formula	space group	functional	result
C22H28N6O8Zn	P-1, no. 2	r²SCAN+rVV10	stiffness matrix element C45 -6.9 GPa; stiffness matrix element C46 -2.0 GPa; stiffness matrix element C56 -2.0 GPa
C19H13BrO2	P2_1, no. 4	r²SCAN+rVV10	average QTAIM charge of C 0.08 e; average QTAIM charge of H 0.07 e; average QTAIM charge of O -1.17 e; average QTAIM charge of Br -0.14 e